r²SCAN+rVV10 run on bilayer of GaSe-type GaInS2 (S-Ga-In-S from the bottom) on ZrS2 sliding from AbC AccA to AbC BaaB stacking, stacking sequence read from the bottom up, capital letters denote anions, lattice-matched by strain (remark: not checked against measurements; the shear stress is rough) finished: maximum interlayer shear stress for sliding out of AbC AccA stacking = 344 MPa
rev-vdW-DF2 run on 0°-aligned MoS2 bilayer undergoing interlayer slip from AbA-BcB to AbA-CaC stacking, biaxially strained by +1%, stacking written from the bottom layer up, anion sites capitalized (remark: not checked against measurements) finished: maximum interlayer shear stress = 525 MPa